First-principles data

compound & system & functional & remark & result \\
\hline
aqueous conversion of [VO$_2$(H$_2$O)$_4$]⁺ and C$_3$H$_4$O$_4$ into [VO$_2$(C$_3$H$_4$O$_4$)(H$_2$O)$_3$]⁺ and H$_2$O & ligand, in any protonation state: malonate & r2SCAN-D4/SMD//B3LYP-D4 with no outer waters & not checked against measurements, and ωB97M-V/SMD's mean absolute error on binding constants is 8.1 log units & logarithmic equilibrium constant log K at 25 °C -0.3 \\
the aqueous equilibrium [AsO2(OH)2]⁻ + H2O2 ⇌ [AsO2(HO2)(OH)]⁻ + H2O & ligand, in any protonation state: peroxide & DLPNO-CCSD(T)/CBS//B3LYP-D4 plus ωB97M-V/SMD solvation with no outer waters & not checked against measurements, and ωB97M-V/SMD's mean absolute error on binding constants is 8.1 log units & logarithmic equilibrium constant log K at 25 °C -1.7 \\
uptake of one C$_2$H$_5$NO$_2$ molecule by [Ti(OH)$_4$(H$_2$O)$_2$](aq) to produce [Ti(C$_2$H$_4$NO$_2$)(OH)$_3$(H$_2$O)](aq) with loss of 2 H$_2$O & ligand, in any protonation state: acetohydroxamate & ωB97M-V/SMD//B3LYP-D4 with 12 explicit outer waters & not checked against measurements, and ωB97M-V/SMD's mean absolute error on binding constants is 1.8 log units & logarithmic equilibrium constant log K at 25 °C 11.5; ΔG°_rxn(25 °C) -65.8 kJ/mol \\
[Hf(OH)$_4$(H$_2$O)$_2$](aq) + CH$_2$O$_2$(aq) = [Hf(CHO$_2$)(OH)$_3$(H$_2$O)$_2$](aq) + H$_2$O & ligand, in any protonation state: formate & r2SCAN-D4/SMD//B3LYP-D4 with no outer waters & not checked against measurements, and ωB97M-V/SMD's mean absolute error on binding constants is 8.1 log units & logarithmic equilibrium constant log K at 25 °C 6.6 \\
uptake of one C$_2$H$_2$O$_4$ molecule by [As(OH)$_3$](aq) to produce [As(C$_2$O$_4$)(OH)](aq) with loss of 2 H$_2$O & ligand, in any protonation state: oxalate & PBE0-D3(BJ)/SMD//B3LYP-D4 with no outer waters & not checked against measurements, and ωB97M-V/SMD's mean absolute error on binding constants is 8.1 log units & logarithmic equilibrium constant log K at 25 °C -0.1 \\
aqueous ligand substitution [WO$_2$Cl(OH)(H$_2$O)$_2$] + H⁺ + Cl⁻ → [WO$_2$Cl$_2$(H$_2$O)$_2$] + H$_2$O & - & PBE0-D3(BJ)/SMD//B3LYP-D4 with no outer waters and a literature proton hydration energy & not checked against measurements, and ωB97M-V/SMD's mean absolute error on binding constants is 8.1 log units & logarithmic equilibrium constant log K at 25 °C 4.1 \\
[Zr(OH)$_4$(H$_2$O)$_2$](aq) + NH$_2$OH(aq) = [Zr(NH$_2$O)(OH)$_3$(H$_2$O)$_2$](aq) + H$_2$O & ligand, in any protonation state: hydroxylamine & ωB97M-V/SMD//B3LYP-D4 with 12 explicit outer waters & not checked against measurements, and ωB97M-V/SMD's mean absolute error on binding constants is 1.8 log units & logarithmic equilibrium constant log K at 25 °C 3.7; ΔG°_rxn(25 °C) -21.1 kJ/mol \\
the aqueous equilibrium [TiOF3(OH)]²⁻ + HF ⇌ [TiOF4]²⁻ + H2O & - & ωB97M-V/SMD//B3LYP-D4 with 12 explicit outer waters plus a DLPNO-CCSD(T) correction found without them & not checked against measurements, and ωB97M-V/SMD's mean absolute error on binding constants is 1.8 log units & logarithmic equilibrium constant log K at 25 °C 5.5 \\